- diamond cubic Si in Fd-3m, Sc on Si's site, charge +1: r²SCAN (remark: such values missed their lab check; one k-point can split like atoms by about 0.3 eV; the frozen core may make Si's shifts 10 to 20% too large) Si 2p ΔBE (initial state, defective minus perfect crystal, 3-atom average at 4.4 Å from the defect center) 0.29 eV, initial-state chemical shift of the silicon 2p binding energy for one atom 5.5 Å from the centre of the defect, referenced to the perfect lattice 0.41 eV